α-cristobalite SiO2(101) with 4.9 single silanols per nm², reaction O-Co(C5H5)* + N2H4 → O-Co(NHNH2)* + CpH (co-reactant's ligand exchange; following O-H* + CoCp2 → O-Co(C5H5)* + CpH; the grafted Co is bonded to one O and one OH of the surface), 1.63 nm² cell by ωB97M-V//r²SCAN+rVV10 (remark: r2SCAN+rVV10 missed its lab check on barriers; a lower path may exist; a spin crossing wasn't calculated; the reference surface isn't in its lowest form) → kinetic barrier, largest minimum-to-TS energy rise 2.31 eV, E<sub>rev</sub>‡, largest minimum-to-saddle rise 0.64 eV
amorphous In-Ga oxide (In:Ga = 1:1), O atom (of a hydroxyl; neighbours Ga at 1.98 Å (which has 5 O), In at 2.03 Å (4 O); H at 0.990 Å; 0.99 Å from the defect) at interstitial H (charge +1; as a hydroxyl; nearest metals In at 2.4 Å, Ga at 2.4 Å, Ga at 2.5 Å, In at 2.6 Å and In at 3.8 Å) by r²SCAN with half a core hole (remark: such values missed their lab check; a learned potential made the glass) → defect-induced shift of the same atom's O K-edge onset 1.73 eV, change in oxygen K-edge X-ray absorption centroid energy from that of the same atom without the defect 1.42 eV
adsorbed H<sub>2</sub>O on NiSi(111) (mixed Ni/Si termination, O precoverage 13.0 nm⁻²), supercell area of 1.16 nm² by r²SCAN+rVV10//rev-vdW-DF2 (remark: the same calculation in rev-vdW-DF2 missed its lab check on clean surfaces; the surface itself rearranges; the layer rearranges into a lower form than its reference; the layer has a lower arrangement that the search missed; may include a further rebuilding of the surface) → adsorbate binding energy (negative = attractive) -1.09 eV, adsorption energy relative to that on the clean surface (positive = destabilized) -0.31 eV
polar o-phase (Pca21) Hf<sub>0.5</sub>Zr<sub>0.5</sub>O<sub>2</sub> (111) layer between two grounded Rh (111) contacts, 6 cation planes thick, ordered alloy, fcc Rh strained to fit the film, abrupt single-domain model, polarization counted from cubic fluorite, with 1/2 O removed and 1/2 F added for each outermost cation at its top interface, polarized toward the top interface by LDA on r²SCAN+rVV10 geometries (remark: not checked against measurements) → electron barrier shift ΔΦ<sub>e</sub> at the upper interface (nonstoichiometric minus stoichiometric) -0.16 eV